First-principles data

With vdW-DF, we obtain for La2NP in P4/nmm (at 2 GPa) a density of states within about 0.2 eV of the Fermi level of 0.126 states/eV per atom.

Calculations on C3Y2Zr in P-3m1 with HSE06 yield a density of states within about 0.2 eV of the Fermi level of 0.437 states/eV per atom.